YScO2 in R-3m, no. 166, temperature: 1800 / PET-MAD corrected by r2SCAN, by classical dynamics at 300 K / linear thermal expansion at 300 K in dynamics under a potential corrected by DFT 8.8 10⁻⁶/K